First-principles data

Task: estimate the HSE06 result for neutral interstitial Ta (Ta_i) in ordered LaTa0.5Nb0.5O4 (space group C2, monoclinic) (24-atom cell, chemical potentials of the pure elements).
Answer: defect formation energy 4.32 eV